We ran r2SCAN on a Ge dangling bond (backed by two Si and one Ge) with N in place of the Ge near the interface of SiO2 on relaxed Si0.25Ge0.75(001) (1.4 Å deep in Si0.25Ge0.75, measured from interface 1) (remark: one site in one model; shallow levels aren't counted) and found that its stable charge across the gap of Si0.25Ge0.75 is 0.00 e.